Computed values

PBEsol run on triclinic Sc2InGa2N5 (space group P1) finished: energy relative to the C2/m order = 1.653 meV/atom
PBEsol run on orthorhombic In2BiSe (space group Imma) (remark: doubtful) finished: energy relative to the C2/m order = 18.68 meV/atom
LDA run on Cd5S2Se2Te (space group P1) (remark: doubtful: it includes the strain energy of another functional's geometry) finished: energy relative to the C2/m order = -0.265 meV/atom
HSE06+D3 run on triclinic ZrICl (space group P1), Cm ordered phase finished: energy relative to the C2/m order = 32.01 meV/atom
optB88-vdW run on triclinic Ba4Cu2Au (space group P1), Cm ordered phase (remark: doubtful: it includes the strain energy of another functional's geometry) finished: energy relative to the C2/m order = -6.760 meV/atom
PET-OMat-S (machine-learned potential) run on triclinic Zr2VCo2Cu (space group P-1) finished: energy relative to the C2/m order = 0.122 meV/atom
PBEsol run on triclinic GaNbO4 (space group P1), P1 site ordering, fraction of unlike pairs = 65% (remark: doubtful: it relaxed to a cell whose proportions differ from the given one's by over 8%) finished: energy relative to the C2/m order = 61.27 meV/atom
PBEsol run on Sc2GeSe4 (space group P1), P1 order with 50% unlike pairs finished: energy relative to the C2/m order = -3.180 meV/atom